{"formula": "Fe3CoAl4", "sg": "P4/mmm", "case": "transition: Néel", "xc": "r²SCAN disordered spins", "mean-field Néel temperature T_N from disordered spin configurations [K]": 664}